Calculated properties

Hf2TaB6 (P6/mmm); the RPA on formation and cohesion (on r2SCAN's orbitals); energy of formation from the elements within the RPA -0.91 eV atom⁻¹; cohesive energy in the random-phase approximation 6.95 eV atom⁻¹